First-principles data

HSE06 ΔSCF on r²SCAN geometries gives an O atom (neighbours Zn at 1.90 Å (which has 4 O), In at 2.08 Å (5 O), In at 2.15 Å (6 O), In at 2.28 Å (6 O)) in amorphous In-Ga-Zn oxide (In:Ga:Zn = 2:1:3) (defect-free, quenched sample 3) (remark: not checked against measurements; a learned potential made the glass) an O 1s core-level binding energy shift relative to the O average in the defect-free film of -0.04 eV.
r²SCAN ΔSCF on HSE06 geometries predicts that an O atom (bonded to 3 Hf at 2.01 to 2.10 Å; 3.1 Å from the defect's centre; 2.7 Å into the amorphous HfO2 from the interface) at an O vacancy with added 2 H (charge -2; 1.1 Å into the amorphous HfO2 from the interface) in a stack of amorphous HfO₂ film on amorphous SiO₂ (remark: atoms' shifts narrowly missed their lab check; one small model of the interface) has an oxygen 1s binding energy minus its average over the interior of the amorphous HfO₂ lacking the defect of -0.62 eV.
PBEsol ΔSCF on HSE06 geometries gives an added O atom (bonded to 1 H at 0.96 Å and 1 Si at 1.64 Å with an angle of 119°; 0.6 Å into the amorphous SiO2 from the interface) at a Si dangling bond (backed by two Si and one Ge, a model of the Pb1 centre) with added OH (charge 0; 0.2 Å into the amorphous SiO2 from the interface) in a stack of SiO₂ on (001)-oriented Si₀.₇₅Ge₀.₂₅ strained to match the silicon lattice (remark: atoms' shifts narrowly missed their lab check; one small model of the interface; the alloy is an ordered stand-in) an oxygen 1s binding energy minus its average over the interior of the amorphous SiO₂ lacking the defect of -1.52 eV, an O 1s binding energy shift due to initial-state effects, relative to the line averaged over the interior of the amorphous SiO₂ before the defect is introduced of -0.54 eV and a final-state contribution to the O 1s core-level shift relative to the mean line inside defect-free amorphous SiO₂ of -0.98 eV.
HSE06 ΔSCF on r²SCAN geometries gives the O atom (of those within 4 Å) whose 1s level changes most at interstitial H (charge -1) in amorphous oxide with a metal composition of In:Ga:Zn = 1:3:2 (remark: not checked against measurements; a learned potential made the glass; without the cell's charged background, about 0.2 eV higher per unit of positive charge; some sites aren't minima in HSE06; some sites include a lasting rearrangement of the glass; most sites probably have a lower form) an average O 1s binding energy shift of 31 sites with respect to the O average in the defect-free film of -0.33 eV, an E_b(O 1s, lowest of 31 sites) − E_b(O 1s, defect-free film mean) of -1.14 eV, a shift in O 1s core-electron binding energy (ΔCEBE) from the O average of the film without defects, maximum of 31 sites of 0.33 eV, a mean core-level binding-energy shift ΔE_B of O 1s (8 sites bonded to 2 Ga and 1 Zn, zero at the O average of the defect-free film) of 0.01 eV, a mean core-level binding-energy shift ΔE_B of O 1s (3 sites bonded to 2 Ga and 2 Zn, zero at the O average of the defect-free film) of -0.06 eV and an O 1s BE shift vs. the defect-free film's O mean (average of the 3 sites with 1 In, 2 Ga, and 1 Zn nearest neighbors) of 0.00 eV.
LAK ΔSCF on r²SCAN geometries predicts that an O atom (neighbours Zn at 2.04 Å (which has 5 O), Zn at 2.04 Å (5 O), In at 2.11 Å (5 O), In at 2.13 Å (6 O)) in amorphous oxide with a metal composition of In:Ga:Zn = 2:1:2 (defect-free, quenched sample 5) (remark: not checked against measurements; a learned potential made the glass) has an O 1s core-level binding energy shift relative to the O average in the defect-free film of -0.12 eV.
HSE06 ΔSCF predicts that an O atom (bonded to 1 H at 0.98 Å and 2 Al at 1.80 to 1.86 Å; bonded to the added H; 3.1 Å into the amorphous Al2O3 from the interface) at an O vacancy with added H (charge +3; 3.7 Å into the amorphous Al2O3 from the interface) in a stack of amorphous Al₂O₃ film on amorphous InGaZn₄O₇ (remark: atoms' shifts narrowly missed their lab check; one small model of the interface; includes a wider rearrangement of the stack; atoms move off their sites; the passivant doesn't stay bonded at the defect; a lower structure may be missing) has an oxygen 1s binding energy minus its average over the interior of the amorphous Al₂O₃ lacking the defect of 2.77 eV.
r²SCAN ΔSCF gives an O atom (neighbours Ga at 1.86 Å (which has 4 O), Zn at 2.02 Å (3 O), Zn at 2.03 Å (5 O), Zn at 2.15 Å (4 O); 2.67 Å from the defect) at an O vacancy (charge 0; the missing O was bonded to 1 Ga and 3 Zn; nearest metals Zn at 1.5 Å, Ga at 1.7 Å, Zn at 2.2 Å, Zn at 2.2 Å and Zn at 3.3 Å) in a-GaZnO (Ga:Zn = 1:2) (remark: not checked against measurements; a learned potential made the glass) an O 1s core-level binding energy shift relative to the O average in the defect-free film of -0.34 eV.
r²SCAN ΔSCF on r²SCAN+rVV10 geometries gives an O atom (bonded to Ru; accepting an H bond from O) of intact adsorbed RuO4 on hydroxylated (1̄11) facet of m-HfO₂ bearing 2.3 terminal and 2.3 bridging OH groups plus 2.3 adsorbed H₂O per nm² (coverage 0.76 per nm²) (remark: not checked against measurements; a bond of the surface opens; less sure, as electrons probably drifted into a level that the hole pulls down) an O 1s binding energy shift relative to O bonded to Ru in gas-phase RuO₄ of -3.92 eV and a final-state effect on the O 1s core-electron binding energy shift from O bonded to Ru in gaseous RuO₄ of -2.40 eV.
HSE06 ΔSCF on r²SCAN geometries predicts that an O atom (of a hydroxyl; neighbours Zn at 2.06 Å (which has 5 O), Zn at 2.14 Å (6 O), In at 2.18 Å (6 O); H at 0.972 Å; 0.97 Å from the defect) at interstitial H (charge +1; as a hydroxyl; nearest metals Zn at 2.5 Å, Zn at 2.5 Å, Zn at 2.5 Å, In at 2.7 Å and In at 2.8 Å) in a-InZnO (In:Zn = 1:1) (remark: a learned potential made the glass; includes a lasting rearrangement of the glass; without the cell's charged background, about 0.2 eV higher per unit of positive charge) has an O 1s core-level binding energy shift relative to the O average in the defect-free film of 1.68 eV.
PBEsol ΔSCF on r²SCAN+rVV10 geometries predicts that an O atom (in CHO2; bonded to C, and to La of the surface; accepting 3 H bonds from O) of reacted HCOOH (split into CHO2 (on La) and H (on O)) on hydroxylated hexagonal La2O3(0001), with 10.0 OH per nm² (coverage 0.83 per nm²) (remark: not checked against measurements; one of several forms of this termination; the surface is metastable, as it has a lower form; other products may be lower; a little less sure, as it converged slowly) has an O 1s binding energy shift relative to O bonded to C in gas-phase HCOOH of -3.68 eV.
LAK ΔSCF on r²SCAN geometries gives an O atom (neighbours Ga at 1.98 Å (which has 4 O), In at 2.10 Å (5 O), Zn at 2.11 Å (4 O); 2.47 Å from the defect) at an O vacancy holding one H (charge +1; as H on metal; the missing O was bonded to 1 In, 1 Ga and 1 Zn; nearest metals Ga at 1.8 Å, Zn at 2.0 Å, In at 2.2 Å, In at 3.3 Å and In at 3.7 Å) in amorphous In-Ga-Zn oxide (In:Ga:Zn = 10:1:1) (remark: not checked against measurements; a learned potential made the glass; the structure isn't a minimum in HSE06; without the cell's charged background, about 0.2 eV higher per unit of positive charge) an O 1s core-level binding energy shift relative to the O average in the defect-free film of 0.01 eV.
r²SCAN ΔSCF on HSE06 geometries predicts that an O atom (bonded to 2 Si at 1.62 to 1.63 Å with an angle of 136°; 4.8 Å from the defect's centre; 2.6 Å into the amorphous SiO2 from the interface) at an O vacancy (charge 0; 4.8 Å into the amorphous SiO2 from the interface) in a stack of amorphous Al₂O₃ film on amorphous SiO₂ (remark: atoms' shifts narrowly missed their lab check; one small model of the interface) has an O 1s binding energy shift with respect to the same atom without the defect of -0.06 eV.